Calculated properties

1. Ba$_{6}$Te$_{4}$O$_{12}$Cl$_{4}$ (C2/m): r2SCAN meta-GGA average Bader charge of Ba 1.64 e, average Bader charge of Te 2.25 e, average Bader charge of Cl -0.83 e, average Bader charge of O -1.29 e
2. C5H5AlBr3N (P21/c): r2SCAN+rVV10 average Bader charge of N -1.56 e, average Bader charge of H 0.11 e, average Bader charge of Al 2.40 e, average Bader charge of C 0.20 e, average Bader charge of Br -0.79 e
3. BaRh6Ga12 (R-3m): r2SCAN meta-GGA average Bader charge of Ba 1.27 e, average Bader charge of Rh -0.91 e, average Bader charge of Ga 0.35 e
4. Fe$_{5}$NbTi$_{2}$B$_{2}$ (P4/mbm): r2SCAN meta-GGA average Bader charge of Ti 1.48 e, average Bader charge of Nb 0.85 e, average Bader charge of Fe -0.48 e, average Bader charge of B -0.70 e
5. InRhNiZr (F-43m): r2SCAN meta-GGA average Bader charge of Zr 1.62 e, average Bader charge of Ni -0.56 e, average Bader charge of Rh -1.28 e, average Bader charge of In 0.23 e
6. Li$_{3}$NaGeO$_{4}$ (I4$_{1}$/a): r2SCAN meta-GGA average Bader charge of Na 0.88 e, average Bader charge of Li 0.89 e, average Bader charge of Ge 2.37 e, average Bader charge of O -1.48 e
7. Sb$_{3}$O$_{4}$F (Cc): r2SCAN meta-GGA average Bader charge of Sb 1.99 e, average Bader charge of O -1.30 e, average Bader charge of F -0.80 e
8. Pb$_{2}$UO$_{11}$Te$_{3}$ (P2$_{1}$/c): r2SCAN meta-GGA average Bader charge of Pb 1.48 e, average Bader charge of U 3.07 e, average Bader charge of Te 2.36 e, average Bader charge of O -1.19 e
9. RuFeNb$_{6}$ (I4/mmm): r2SCAN meta-GGA average Bader charge of Nb 0.32 e, average Bader charge of Fe -0.54 e, average Bader charge of Ru -1.41 e
10. Ni$_{2}$Co$_{3}$Y (P6/mmm): r2SCAN meta-GGA average Bader charge of Y 1.70 e, average Bader charge of Co -0.24 e, average Bader charge of Ni -0.50 e
11. BiPb$_{2}$RbO$_{4}$ (C2): r2SCAN meta-GGA average Bader charge of Rb 0.84 e, average Bader charge of Pb 1.21 e, average Bader charge of Bi 1.74 e, average Bader charge of O -1.25 e
12. Sr2CaGe2N2 (P21/m): r2SCAN meta-GGA average Bader charge of Sr 1.41 e, average Bader charge of Ca 1.46 e, average Bader charge of Ge -0.33 e, average Bader charge of N -1.81 e
13. IrNi$_{5}$ (C2/m): r2SCAN meta-GGA average Bader charge of Ni 0.11 e, average Bader charge of Ir -0.54 e
14. AuAs$_{2}$Te (P2/m): r2SCAN meta-GGA average Bader charge of Au -0.25 e, average Bader charge of As 0.03 e, average Bader charge of Te 0.18 e
15. YbUTe4 (Imm2): r2SCAN+rVV10 average Bader charge of Yb 1.57 e, average Bader charge of U 1.71 e, average Bader charge of Te -0.82 e
16. Co$_{3}$Hf$_{2}$Sc$_{2}$ (R-3m): r2SCAN meta-GGA average Bader charge of Sc 1.44 e, average Bader charge of Hf 1.17 e, average Bader charge of Co -1.74 e
17. Zr$_{2}$Ba$_{3}$O$_{6}$ (I4/mmm): r2SCAN meta-GGA average Bader charge of Ba 1.44 e, average Bader charge of Zr 2.09 e, average Bader charge of O -1.42 e
18. Mg3In4Bi5 (C2/m): r2SCAN+rVV10 average Bader charge of Mg 1.46 e, average Bader charge of In 0.11 e, average Bader charge of Bi -0.96 e
19. Nb$_{3}$Bi$_{2}$S$_{6}$ (P6$_{3}$/mcm): r2SCAN meta-GGA average Bader charge of Bi 0.53 e, average Bader charge of Nb 1.60 e, average Bader charge of S -0.98 e
20. Cu$_{2}$TlK$_{2}$Cl$_{6}$ (C2/m): r2SCAN+U+rVV10 average Bader charge of K 0.88 e, average Bader charge of Tl 0.75 e, average Bader charge of Cu 0.75 e, average Bader charge of Cl -0.67 e
21. ZnIrY$_{2}$ (P2$_{1}$/m): r2SCAN meta-GGA average Bader charge of Y 1.59 e, average Bader charge of Ir -2.35 e, average Bader charge of Zn -0.83 e
22. BiZnSr2As (P2_1/m, No. 11): r2SCAN+rVV10 average Bader charge of Sr 1.43 e, average Bader charge of Zn 0.07 e, average Bader charge of Bi -1.29 e, average Bader charge of As -1.63 e
23. Sr3Cu2Si3 (Cmcm): r2SCAN meta-GGA average Bader charge of Sr 1.36 e, average Bader charge of Cu -0.53 e, average Bader charge of Si -1.00 e
24. C12H9NO3 (P-1): r2SCAN+rVV10 average Bader charge of C 0.04 e, average Bader charge of H 0.14 e, average Bader charge of O -0.72 e, average Bader charge of N 0.37 e